Calculated properties

Formula & Case & Method & Remark & Energy with respect to the monoclinic-phase film [meV per formula unit] \\
\hline
Pca2₁ ZrO2 with 6.25% Si on the cation sites & epitaxially strained to the (001) plane of the polar phase at +1% biaxial strain, in its own lowest-energy orientation, single Zr30Si2O64 SQS & r2SCAN meta-GGA & not checked against measurements; the best-oriented polar phase is strongly distorted & 45.7 \\
Ga-doped tetragonal (P42/nmc) Hf0.5Zr0.5O2 with Ga on 6.25% of cation sites and compensating vacancies on 1.56% of O sites & epitaxially strained to the (111) plane of the polar phase at +3% biaxial strain, in its own lowest-energy orientation, single Hf15Zr15Ga2O63 SQS & r²SCAN+rVV10 & this method missed its lab check; the tetragonal cell is distorted, and is tetragonal only on average & 19.0 \\
antipolar orthorhombic (Pbca) Hf0.5Zr0.5O2 with Si on 6.25% of the cation sites & clamped to the polar phase's (001) plane at -1% biaxial strain, in its own lowest orientation, one quasi-random Hf15Zr15Si2O64 cell & HSE06 on r²SCAN+rVV10 geometries & not checked against measurements; the monoclinic phase is strongly distorted & 68.5 \\